hexagonal BN, Al-Al pair (Al_{B}–Al_{B}) | DFT-HSE06 (remark: Al_B–Al_B(0) has rearranged away from the named sites) | (+/0) level relative to the valence band maximum 0.28 eV | donor ionization energy (+/0) 5.27 eV